Computed values

B1WC run on Bi2CsLiNa4 (space group P3m1, #156) (remark: doubtful: it includes the strain energy of another functional's geometry) finished: excess enthalpy over a mechanical mixture of P3m1 CsNa5Bi2 and P3m1 CsLi5Bi2 = 25.40 meV/atom
PBEsol+SOC run on Bi2CsLi4Na (space group P3m1, #156) (remark: doubtful: it includes the strain energy of another functional's geometry) finished: excess enthalpy over a mechanical mixture of P3m1 CsNa5Bi2 and P3m1 CsLi5Bi2 = 4.366 meV/atom